At the DFT (r2SCAN) level, Ni8Tb3CsAs8 [P4/mmm, No. 123] shows an average volume per atom of 17.7 Å^3/atom.
At the DFT (r2SCAN) level, the (001) face of Sr4Ba3Ge13 [P2_1/m, No. 11] shows an E_surf of 0.28 J/m².